{"compound": "a-InGaZnO (In:Ga:Zn = 2:1:2)", "system": "In atom (neighbours O at 2.14, 2.15, 2.17, 2.24 and 2.27 Å; nearest metal Zn at 3.13 Å; 4.27 Å from the defect) at interstitial H (charge 0; as H on metal; nearest metals Zn at 1.7 Å, Ga at 3.0 Å, Zn at 3.4 Å, In at 3.4 Å and In at 3.5 Å)", "method": "r2SCAN", "remark": "a learned potential made the glass; the structure isn't a minimum in HSE06; this method's Ga and In couplings were 30 to 70% too small in two measured radicals; the isotropic part lacks core polarization; this form is never the stable one in HSE06", "isotropic ¹¹⁵In hyperfine coupling [MHz]": -16.8, "principal ¹¹⁵In hyperfine value (smallest in size) [MHz]": -14.0, "principal ¹¹⁵In hyperfine value (middle in size) [MHz]": -17.9, "principal ¹¹⁵In hyperfine value (largest in size) [MHz]": -18.5}
{"compound": "amorphous form of InGaZnO4", "system": "In atom (neighbours O at 2.09, 2.13, 2.17 and 2.20 Å; nearest metal In at 3.14 Å; 2.19 Å from the defect) with the most spin in its sphere at an O vacancy (charge +1; the missing O was bonded to 2 In, 1 Ga and 1 Zn; nearest metals In at 2.1 Å, In at 2.2 Å, Ga at 2.4 Å, Zn at 2.5 Å and In at 3.2 Å)", "method": "HSE06 on r2SCAN geometries", "remark": "not checked against measurements; a learned potential made the glass; this method's Ga and In couplings were 30 to 70% too small in two measured radicals; the isotropic part lacks core polarization; this form is never the stable one in HSE06", "isotropic ¹¹⁵In hyperfine coupling [MHz]": 2667, "principal ¹¹⁵In hyperfine value (smallest in size) [MHz]": 2604, "principal ¹¹⁵In hyperfine value (middle in size) [MHz]": 2609, "principal ¹¹⁵In hyperfine value (largest in size) [MHz]": 2788}
{"compound": "a-InGaZnO (In:Ga:Zn = 1:3:2)", "system": "In atom (neighbours O at 2.04, 2.08, 2.08, 2.24 and 2.25 Å; nearest metal Ga at 3.06 Å; 5.02 Å from the defect) at an O vacancy (charge +1; the missing O was bonded to 3 Ga; nearest metals Ga at 1.7 Å, Ga at 1.8 Å, Ga at 1.9 Å, Zn at 3.5 Å and Zn at 3.5 Å)", "method": "HSE06 on r2SCAN geometries", "remark": "not checked against measurements; a learned potential made the glass; this method's Ga and In couplings were 30 to 70% too small in two measured radicals; the isotropic part lacks core polarization; this form is never the stable one in HSE06", "isotropic ¹¹⁵In hyperfine coupling [MHz]": 61.6, "principal ¹¹⁵In hyperfine value (smallest in size) [MHz]": 59.0, "principal ¹¹⁵In hyperfine value (middle in size) [MHz]": 59.5, "principal ¹¹⁵In hyperfine value (largest in size) [MHz]": 66.2}
{"compound": "a-InGaZnO (In:Ga:Zn = 1:1:2)", "system": "metal with the most spin at an O vacancy (charge +1)", "method": "LAK on r2SCAN geometries", "remark": "not checked against measurements; a learned potential made the glass; the isotropic part lacks core polarization; such forms are almost never the stable ones; some sites may ionize in a larger cell", "isotropic ¹¹⁵In hyperfine coupling (mean over 15 sites where that is In) [MHz]": 3137, "isotropic ¹¹⁵In hyperfine coupling (lowest of 15 sites where that is In) [MHz]": 1192, "isotropic ¹¹⁵In hyperfine coupling (highest of 15 sites where that is In) [MHz]": 5407, "scatter (1σ) of the isotropic ¹¹⁵In hyperfine coupling (over 15 sites where that is In) [MHz]": 1293, "isotropic ¹¹⁵In hyperfine coupling (mean over the 9 sites where it's bonded to 4 O) [MHz]": 3265, "isotropic ¹¹⁵In hyperfine coupling (mean over the 3 sites where it's bonded to 5 O) [MHz]": 1698}
{"compound": "a-InGaZnO (In:Ga:Zn = 1:2:1)", "system": "In atom (neighbours O at 2.08, 2.11, 2.13, 2.15 and 2.19 Å; nearest metal Ga at 3.14 Å; 5.27 Å from the defect) at an O vacancy (charge +1; the missing O was bonded to 2 Ga and 1 Zn; nearest metals Zn at 1.8 Å, Ga at 1.9 Å, Ga at 2.3 Å, Ga at 2.9 Å and Ga at 3.6 Å)", "method": "LAK on r2SCAN geometries", "remark": "not checked against measurements; a learned potential made the glass; the isotropic part lacks core polarization; this form is never the stable one in HSE06", "isotropic ¹¹⁵In hyperfine coupling [MHz]": 135, "principal ¹¹⁵In hyperfine value (smallest in size) [MHz]": 128, "principal ¹¹⁵In hyperfine value (middle in size) [MHz]": 129, "principal ¹¹⁵In hyperfine value (largest in size) [MHz]": 147}
{"compound": "a-InGaZnO (In:Ga:Zn = 2:3:1)", "system": "In atom (neighbours O at 2.10, 2.14, 2.14, 2.19, 2.24 and 2.47 Å; nearest metal Zn at 3.01 Å; 4.21 Å from the defect) at an O vacancy (charge +1; the missing O was bonded to 1 In, 1 Ga and 1 Zn; nearest metals In at 1.9 Å, Zn at 2.3 Å, Ga at 2.6 Å, In at 3.0 Å and In at 3.2 Å)", "method": "r2SCAN", "remark": "not checked against measurements; a learned potential made the glass; this method's Ga and In couplings were 30 to 70% too small in two measured radicals; the isotropic part lacks core polarization; this form is never the stable one in HSE06", "isotropic ¹¹⁵In hyperfine coupling [MHz]": 81.0, "principal ¹¹⁵In hyperfine value (smallest in size) [MHz]": 80.4, "principal ¹¹⁵In hyperfine value (middle in size) [MHz]": 80.6, "principal ¹¹⁵In hyperfine value (largest in size) [MHz]": 82.0}
{"compound": "a-InGaZnO (In:Ga:Zn = 1:3:6)", "system": "In atom (neighbours O at 2.13, 2.13, 2.15, 2.16, 2.23 and 2.27 Å; nearest metal Zn at 3.07 Å; 3.29 Å from the defect) at an O vacancy holding one H (charge 0; as H on metal; the missing O was bonded to 1 Ga and 3 Zn; nearest metals Ga at 1.8 Å, Zn at 2.0 Å, Zn at 2.0 Å, Zn at 2.6 Å and In at 3.3 Å)", "method": "HSE06 on r2SCAN geometries", "remark": "not checked against measurements; a learned potential made the glass; this method's Ga and In couplings were 30 to 70% too small in two measured radicals; the isotropic part lacks core polarization; this form is never the stable one in HSE06", "isotropic ¹¹⁵In hyperfine coupling [MHz]": 39.5, "principal ¹¹⁵In hyperfine value (smallest in size) [MHz]": 37.6, "principal ¹¹⁵In hyperfine value (middle in size) [MHz]": 37.7, "principal ¹¹⁵In hyperfine value (largest in size) [MHz]": 43.1}
{"compound": "amorphous InGaO_x (In/Ga = 3/1)", "system": "In atom (neighbours O at 2.11, 2.19, 2.20, 2.22 and 2.40 Å; nearest metal In at 3.06 Å; 2.1 Å from the defect) with the most spin in its sphere at an O vacancy (charge +1; the missing O was bonded to 3 In and 1 Ga; nearest metals In at 2.1 Å, In at 2.1 Å, Ga at 2.4 Å, In at 2.6 Å and In at 3.6 Å)", "method": "r2SCAN", "remark": "not checked against measurements; a learned potential made the glass; it may ionize in a larger cell; this method's Ga and In couplings were 30 to 70% too small in two measured radicals; the isotropic part lacks core polarization; this form is never the stable one in HSE06", "isotropic ¹¹⁵In hyperfine coupling [MHz]": 2273, "principal ¹¹⁵In hyperfine value (smallest in size) [MHz]": 2216, "principal ¹¹⁵In hyperfine value (middle in size) [MHz]": 2218, "principal ¹¹⁵In hyperfine value (largest in size) [MHz]": 2385}
{"compound": "amorphous form of In2O3", "system": "In atom (neighbours O at 2.12, 2.18, 2.21 and 2.21 Å; H at 1.80 Å; nearest metal In at 3.26 Å; 1.8 Å from the defect) at an O vacancy holding one H (charge 0; as H on metal; the missing O was bonded to 3 In; nearest metals In at 2.1 Å, In at 2.5 Å, In at 2.5 Å, In at 3.3 Å and In at 3.6 Å)", "method": "HSE06 on r2SCAN geometries", "remark": "not checked against measurements; a learned potential made the glass; it may ionize in a larger cell; this method's Ga and In couplings were 30 to 70% too small in two measured radicals; the isotropic part lacks core polarization; this form is never the stable one in HSE06", "isotropic ¹¹⁵In hyperfine coupling [MHz]": 426, "principal ¹¹⁵In hyperfine value (smallest in size) [MHz]": 409, "principal ¹¹⁵In hyperfine value (middle in size) [MHz]": 409, "principal ¹¹⁵In hyperfine value (largest in size) [MHz]": 459}
{"compound": "amorphous InZnO_x (In/Zn = 1/5)", "system": "In atom (neighbours O at 2.11, 2.13, 2.19 and 2.19 Å; nearest metal Zn at 3.05 Å; 1.94 Å from the defect) with the most spin in its sphere at an O vacancy (charge +1; the missing O was bonded to 3 In; nearest metals In at 1.9 Å, In at 2.2 Å, In at 2.9 Å, Zn at 3.1 Å and Zn at 3.2 Å)", "method": "LAK on r2SCAN geometries", "remark": "not checked against measurements; a learned potential made the glass; it may ionize in a larger cell; the isotropic part lacks core polarization; this form is never the stable one in HSE06", "isotropic ¹¹⁵In hyperfine coupling [MHz]": 1818, "principal ¹¹⁵In hyperfine value (smallest in size) [MHz]": 1760, "principal ¹¹⁵In hyperfine value (middle in size) [MHz]": 1768, "principal ¹¹⁵In hyperfine value (largest in size) [MHz]": 1928}
{"compound": "a-InGaZnO (In:Ga:Zn = 2:1:3)", "system": "In atom (neighbours O at 2.15, 2.17, 2.20 and 2.23 Å; nearest metal Zn at 3.13 Å; 2.0 Å from the defect) with the most spin in its sphere at an O vacancy holding one H (charge 0; as H on metal; the missing O was bonded to 2 In and 2 Zn; nearest metals Zn at 1.9 Å, In at 2.0 Å, Zn at 2.0 Å, In at 2.5 Å and In at 3.5 Å)", "method": "r2SCAN", "remark": "not checked against measurements; a learned potential made the glass; it may ionize in a larger cell; this method's Ga and In couplings were 30 to 70% too small in two measured radicals; the isotropic part lacks core polarization; this form is never the stable one in HSE06", "isotropic ¹¹⁵In hyperfine coupling [MHz]": 5056, "principal ¹¹⁵In hyperfine value (smallest in size) [MHz]": 4990, "principal ¹¹⁵In hyperfine value (middle in size) [MHz]": 4993, "principal ¹¹⁵In hyperfine value (largest in size) [MHz]": 5184}
{"compound": "amorphous InGaO_x (In/Ga = 2/1)", "system": "In atom (neighbours O at 2.11, 2.13, 2.13 and 2.19 Å; nearest metal In at 3.25 Å; 2.06 Å from the defect) with the most spin in its sphere at an O vacancy (charge +1; the missing O was bonded to 4 In; nearest metals In at 2.1 Å, In at 2.1 Å, In at 2.4 Å, In at 2.4 Å and Ga at 3.8 Å)", "method": "HSE06 on r2SCAN geometries", "remark": "not checked against measurements; a learned potential made the glass; it may ionize in a larger cell; this method's Ga and In couplings were 30 to 70% too small in two measured radicals; the isotropic part lacks core polarization", "isotropic ¹¹⁵In hyperfine coupling [MHz]": 1841, "principal ¹¹⁵In hyperfine value (smallest in size) [MHz]": 1789, "principal ¹¹⁵In hyperfine value (middle in size) [MHz]": 1791, "principal ¹¹⁵In hyperfine value (largest in size) [MHz]": 1943}
{"compound": "a-InGaZnO (In:Ga:Zn = 3:1:2)", "system": "In atom (neighbours O at 2.07, 2.14, 2.28 and 2.29 Å; nearest metal In at 2.98 Å; 1.96 Å from the defect) with the most spin in its sphere at an O vacancy (charge +1; the missing O was bonded to 3 In and 1 Ga; nearest metals In at 2.0 Å, In at 2.2 Å, In at 2.3 Å, Ga at 2.9 Å and Zn at 3.2 Å)", "method": "LAK on r2SCAN geometries", "remark": "not checked against measurements; a learned potential made the glass; the isotropic part lacks core polarization; this form is never the stable one in HSE06", "isotropic ¹¹⁵In hyperfine coupling [MHz]": 2553, "principal ¹¹⁵In hyperfine value (smallest in size) [MHz]": 2479, "principal ¹¹⁵In hyperfine value (middle in size) [MHz]": 2484, "principal ¹¹⁵In hyperfine value (largest in size) [MHz]": 2697}
{"compound": "amorphous In-Ga-Zn oxide (In:Ga:Zn = 5:1:3)", "system": "In atom (neighbours O at 2.13, 2.16, 2.16, 2.20, 2.24 and 2.25 Å; nearest metal Ga at 2.90 Å; 2.87 Å from the defect) at interstitial H (charge 0; as H on metal; nearest metals Zn at 1.7 Å, In at 2.7 Å, In at 2.9 Å, Zn at 2.9 Å and In at 3.5 Å)", "method": "LAK on r2SCAN geometries", "remark": "a learned potential made the glass; the structure isn't a minimum in HSE06; the isotropic part lacks core polarization; this form is never the stable one in HSE06", "isotropic ¹¹⁵In hyperfine coupling [MHz]": -45.3, "principal ¹¹⁵In hyperfine value (smallest in size) [MHz]": -43.9, "principal ¹¹⁵In hyperfine value (middle in size) [MHz]": -45.7, "principal ¹¹⁵In hyperfine value (largest in size) [MHz]": -46.4}
{"compound": "amorphous In-Zn oxide (In:Zn = 5:1)", "system": "In atom (neighbours O at 2.08, 2.16, 2.18, 2.19 and 2.33 Å; nearest metal Zn at 3.12 Å; 2.14 Å from the defect) at an O vacancy (charge +1; the missing O was bonded to 3 In; nearest metals In at 1.9 Å, In at 2.0 Å, In at 2.1 Å, In at 3.5 Å and In at 3.8 Å)", "method": "LAK on r2SCAN geometries", "remark": "not checked against measurements; a learned potential made the glass; it may ionize in a larger cell; the isotropic part lacks core polarization; this form is never the stable one in HSE06", "isotropic ¹¹⁵In hyperfine coupling [MHz]": 459, "principal ¹¹⁵In hyperfine value (smallest in size) [MHz]": 440, "principal ¹¹⁵In hyperfine value (middle in size) [MHz]": 442, "principal ¹¹⁵In hyperfine value (largest in size) [MHz]": 494}
{"compound": "amorphous In-Zn oxide (In:Zn = 2:1)", "system": "In atom (neighbours O at 2.09, 2.10, 2.12, 2.16 and 2.24 Å; nearest metal In at 3.06 Å; 2.15 Å from the defect) at an O vacancy (charge +1; the missing O was bonded to 3 In and 1 Zn; nearest metals In at 1.8 Å, In at 2.2 Å, Zn at 2.2 Å, In at 2.8 Å and In at 3.6 Å)", "method": "LAK on r2SCAN geometries", "remark": "not checked against measurements; a learned potential made the glass; it may ionize in a larger cell; the isotropic part lacks core polarization; this form is never the stable one in HSE06", "isotropic ¹¹⁵In hyperfine coupling [MHz]": 303, "principal ¹¹⁵In hyperfine value (smallest in size) [MHz]": 278, "principal ¹¹⁵In hyperfine value (middle in size) [MHz]": 280, "principal ¹¹⁵In hyperfine value (largest in size) [MHz]": 350}
{"compound": "a-InGaZnO (In:Ga:Zn = 1:1:4)", "system": "In atom (neighbours O at 2.11, 2.13, 2.14, 2.22 and 2.27 Å; H at 1.98 Å; nearest metal Zn at 3.15 Å; 1.98 Å from the defect) at interstitial H (charge 0; as H on metal; nearest metals Zn at 1.7 Å, In at 2.0 Å, Zn at 2.7 Å, In at 2.8 Å and Zn at 3.2 Å)", "method": "LAK on r2SCAN geometries", "remark": "a learned potential made the glass; the structure isn't a minimum in HSE06; the isotropic part lacks core polarization; this form is never the stable one in HSE06", "isotropic ¹¹⁵In hyperfine coupling [MHz]": -195, "principal ¹¹⁵In hyperfine value (smallest in size) [MHz]": -177, "principal ¹¹⁵In hyperfine value (middle in size) [MHz]": -203, "principal ¹¹⁵In hyperfine value (largest in size) [MHz]": -204}
{"compound": "amorphous InGaO_x (In/Ga = 1/2)", "system": "In atom (neighbours O at 2.06, 2.11, 2.14, 2.16 and 2.22 Å; nearest metal In at 2.95 Å; 2.22 Å from the defect) at an O vacancy (charge +1; the missing O was bonded to 2 In and 2 Ga; nearest metals Ga at 1.8 Å, In at 2.1 Å, In at 2.2 Å, Ga at 2.5 Å and Ga at 3.8 Å)", "method": "r2SCAN", "remark": "not checked against measurements; a learned potential made the glass; this method's Ga and In couplings were 30 to 70% too small in two measured radicals; the isotropic part lacks core polarization; this form is never the stable one in HSE06", "isotropic ¹¹⁵In hyperfine coupling [MHz]": 101, "principal ¹¹⁵In hyperfine value (smallest in size) [MHz]": 91.0, "principal ¹¹⁵In hyperfine value (middle in size) [MHz]": 92.0, "principal ¹¹⁵In hyperfine value (largest in size) [MHz]": 120}
{"compound": "a-InGaZnO (In:Ga:Zn = 2:1:1)", "system": "In atom (neighbours O at 2.14, 2.15, 2.17, 2.17 and 2.45 Å; nearest metal Ga at 3.16 Å; 2.24 Å from the defect) at an O vacancy (charge +1; the missing O was bonded to 3 In and 1 Zn; nearest metals In at 2.1 Å, Zn at 2.2 Å, In at 2.2 Å, In at 2.6 Å and Ga at 3.3 Å)", "method": "r2SCAN", "remark": "not checked against measurements; a learned potential made the glass; it may ionize in a larger cell; this method's Ga and In couplings were 30 to 70% too small in two measured radicals; the isotropic part lacks core polarization; this form is never the stable one in HSE06", "isotropic ¹¹⁵In hyperfine coupling [MHz]": 1348, "principal ¹¹⁵In hyperfine value (smallest in size) [MHz]": 1322, "principal ¹¹⁵In hyperfine value (middle in size) [MHz]": 1324, "principal ¹¹⁵In hyperfine value (largest in size) [MHz]": 1398}
{"compound": "amorphous InZnO_x (In/Zn = 1/2)", "system": "In atom (neighbours O at 2.08, 2.08, 2.13, 2.13 and 2.18 Å; nearest metal Zn at 2.98 Å; 3.24 Å from the defect) at interstitial H (charge 0; as H on metal; nearest metals Zn at 1.8 Å, Zn at 1.8 Å, Zn at 1.9 Å, Zn at 2.8 Å and In at 3.2 Å)", "method": "HSE06 on r2SCAN geometries", "remark": "a learned potential made the glass; this method's Ga and In couplings were 30 to 70% too small in two measured radicals; the isotropic part lacks core polarization; this form is never the stable one in HSE06", "isotropic ¹¹⁵In hyperfine coupling [MHz]": -32.8, "principal ¹¹⁵In hyperfine value (smallest in size) [MHz]": -32.4, "principal ¹¹⁵In hyperfine value (middle in size) [MHz]": -32.9, "principal ¹¹⁵In hyperfine value (largest in size) [MHz]": -33.0}
{"compound": "a-InGaZnO (In:Ga:Zn = 5:1:6)", "system": "metal with the most spin at an O vacancy (charge +1)", "method": "LAK on r2SCAN geometries", "remark": "not checked against measurements; a learned potential made the glass; the isotropic part lacks core polarization; such forms are almost never the stable ones; most sites may ionize in a larger cell", "isotropic ¹¹⁵In hyperfine coupling (mean over 10 sites where that is In) [MHz]": 2827, "isotropic ¹¹⁵In hyperfine coupling (lowest of 10 sites where that is In) [MHz]": 1300, "isotropic ¹¹⁵In hyperfine coupling (highest of 10 sites where that is In) [MHz]": 4748, "scatter (1σ) of the isotropic ¹¹⁵In hyperfine coupling (over 10 sites where that is In) [MHz]": 1082, "isotropic ¹¹⁵In hyperfine coupling (mean over the 3 sites where it's bonded to 3 O) [MHz]": 3927, "isotropic ¹¹⁵In hyperfine coupling (mean over the 6 sites where it's bonded to 4 O) [MHz]": 2259}
{"compound": "a-InGaZnO (In:Ga:Zn = 1:4:1)", "system": "In atom (neighbours O at 2.07, 2.11, 2.16, 2.25 and 2.37 Å; nearest metal Zn at 3.15 Å; 6.42 Å from the defect) at an O vacancy holding one H (charge 0; as H on metal; the missing O was bonded to 3 Ga; nearest metals Ga at 1.8 Å, Ga at 2.0 Å, Ga at 2.3 Å, In at 2.9 Å and Zn at 3.1 Å)", "method": "LAK on r2SCAN geometries", "remark": "not checked against measurements; a learned potential made the glass; the structure isn't a minimum in HSE06; the isotropic part lacks core polarization; this form is never the stable one in HSE06", "isotropic ¹¹⁵In hyperfine coupling [MHz]": 39.2, "principal ¹¹⁵In hyperfine value (smallest in size) [MHz]": 37.8, "principal ¹¹⁵In hyperfine value (middle in size) [MHz]": 37.9, "principal ¹¹⁵In hyperfine value (largest in size) [MHz]": 41.9}
{"compound": "amorphous InZnO_x (In/Zn = 1/1)", "system": "In atom (neighbours O at 2.08, 2.12, 2.19, 2.21, 2.37 and 2.61 Å; nearest metal Zn at 2.96 Å; 5.15 Å from the defect) at an O vacancy (charge +1; the missing O was bonded to 3 In and 1 Zn; nearest metals In at 2.1 Å, In at 2.5 Å, Zn at 2.6 Å, In at 2.9 Å and Zn at 3.4 Å)", "method": "r2SCAN", "remark": "not checked against measurements; a learned potential made the glass; it may ionize in a larger cell; this method's Ga and In couplings were 30 to 70% too small in two measured radicals; the isotropic part lacks core polarization; this form is never the stable one in HSE06", "isotropic ¹¹⁵In hyperfine coupling [MHz]": 197, "principal ¹¹⁵In hyperfine value (smallest in size) [MHz]": 192, "principal ¹¹⁵In hyperfine value (middle in size) [MHz]": 192, "principal ¹¹⁵In hyperfine value (largest in size) [MHz]": 207}
{"compound": "a-InGaZnO (In:Ga:Zn = 3:1:1)", "system": "In atom (neighbours O at 2.11, 2.15, 2.18 and 2.19 Å; nearest metal Zn at 2.96 Å; 2.11 Å from the defect) at an O vacancy holding one H (charge 0; as H on metal; the missing O was bonded to 3 In; nearest metals In at 1.9 Å, In at 2.1 Å, In at 2.5 Å, Zn at 2.6 Å and In at 3.6 Å)", "method": "LAK on r2SCAN geometries", "remark": "not checked against measurements; a learned potential made the glass; the isotropic part lacks core polarization; this form is never the stable one in HSE06", "isotropic ¹¹⁵In hyperfine coupling [MHz]": 1675, "principal ¹¹⁵In hyperfine value (smallest in size) [MHz]": 1599, "principal ¹¹⁵In hyperfine value (middle in size) [MHz]": 1602, "principal ¹¹⁵In hyperfine value (largest in size) [MHz]": 1823}
{"compound": "a-InGaZnO (In:Ga:Zn = 4:2:3)", "system": "In atom (neighbours O at 2.11, 2.14, 2.30, 2.35, 2.39 and 2.56 Å; nearest metal Ga at 3.03 Å; 2.07 Å from the defect) at an O vacancy (charge +1; the missing O was bonded to 2 In and 1 Ga; nearest metals Ga at 1.7 Å, In at 2.0 Å, In at 2.1 Å, In at 3.1 Å and Ga at 3.2 Å)", "method": "HSE06 on r2SCAN geometries", "remark": "not checked against measurements; a learned potential made the glass; this method's Ga and In couplings were 30 to 70% too small in two measured radicals; the isotropic part lacks core polarization; this form is never the stable one in HSE06", "isotropic ¹¹⁵In hyperfine coupling [MHz]": 1097, "principal ¹¹⁵In hyperfine value (smallest in size) [MHz]": 1051, "principal ¹¹⁵In hyperfine value (middle in size) [MHz]": 1052, "principal ¹¹⁵In hyperfine value (largest in size) [MHz]": 1187}
{"compound": "a-InGaZnO (In:Ga:Zn = 4:1:1)", "system": "In atom (neighbours O at 2.11, 2.11, 2.12, 2.14 and 2.22 Å; nearest metal In at 3.25 Å; 2.69 Å from the defect) at interstitial H (charge 0; as H on metal; nearest metals Zn at 1.7 Å, In at 2.5 Å, In at 2.7 Å, Zn at 2.9 Å and In at 3.1 Å)", "method": "HSE06 on r2SCAN geometries", "remark": "a learned potential made the glass; the structure isn't a minimum in HSE06; this method's Ga and In couplings were 30 to 70% too small in two measured radicals; the isotropic part lacks core polarization; this form is never the stable one in HSE06", "isotropic ¹¹⁵In hyperfine coupling [MHz]": -74.7, "principal ¹¹⁵In hyperfine value (smallest in size) [MHz]": -72.6, "principal ¹¹⁵In hyperfine value (middle in size) [MHz]": -74.1, "principal ¹¹⁵In hyperfine value (largest in size) [MHz]": -77.5}
{"compound": "amorphous In-Ga oxide (In:Ga = 1:5)", "system": "In atom (neighbours O at 2.08, 2.12, 2.14, 2.23 and 2.25 Å; nearest metal Ga at 3.09 Å; 5.1 Å from the defect) at an O vacancy (charge +1; the missing O was bonded to 3 Ga; nearest metals Ga at 1.8 Å, Ga at 2.2 Å, Ga at 2.2 Å, Ga at 2.7 Å and Ga at 3.4 Å)", "method": "HSE06 on r2SCAN geometries", "remark": "not checked against measurements; a learned potential made the glass; this method's Ga and In couplings were 30 to 70% too small in two measured radicals; the isotropic part lacks core polarization; this form is never the stable one in HSE06", "isotropic ¹¹⁵In hyperfine coupling [MHz]": 70.1, "principal ¹¹⁵In hyperfine value (smallest in size) [MHz]": 68.5, "principal ¹¹⁵In hyperfine value (middle in size) [MHz]": 68.7, "principal ¹¹⁵In hyperfine value (largest in size) [MHz]": 72.9}